Ti3NbCo4Ni2Al2 in Cm by r²SCAN -> mean atomic volume 12.8 Å³/atom
zinc-blende CdSe in F-43m, biaxially strained by -3% in the (111) plane by MS2 -> computed minimum vertical band gap 0.823 eV [measured: unstrained CdSe (zincblende, F-43m): band gap 1.7 eV (300 K)]